Simulation summary

Within HSE06 ΔSCF on r²SCAN+rVV10 geometries, a Cl atom (in ClMoO2; bonded to Mo) of the adsorbed product of the step MoO2Cl2 → MoO2Cl* + Cl* on clean bixbyite In₂O₃(111) surface (adsorbed at a surface density of 0.56 × 10¹⁴ per cm²) (remark: its lab check passed, but had no case like this; the product may have lower forms) is found to have a core-level Cl 2p3/2 binding energy (from the vacuum level of the adsorbate-free surface, calibrated to one measured line) of 205.32 eV.